Simulation summary

We ran r²SCAN on Eu₂GeRuO₈ in P1, triclinic and found that its dNN(Ge–O) is 1.75 Å, its dNN(Ru–O) is 1.76 Å and its dNN(Eu–O) is 2.33 Å.
We ran r2SCAN+rVV10 on Tl₄CeY₃Se₈ in R-3m, rhombohedral and found that its dNN(Y–Se) is 2.88 Å, its dNN(Ce–Se) is 2.95 Å and its dNN(Tl–Se) is 3.25 Å.
We ran r²SCAN on LaScPd2 in P4/mmm and found that its dNN(Sc–Pd) is 2.83 Å and its dNN(La–Pd) is 3.21 Å.
When Sr₃Au₂Al₄ in C2/m, monoclinic is calculated with r²SCAN, the dNN(Au–Al) is 2.54 Å, the dNN(Sr–Au) is 3.30 Å and the dNN(Sr–Al) is 3.36 Å.